Calculated properties

Task: estimate the r2SCAN+U+rVV10 result for trigonal NiTcI6 (P-31m).
Answer: conduction-band effective mass parallel to the ab plane 32 m₀ and electron effective mass along c 0.64 m₀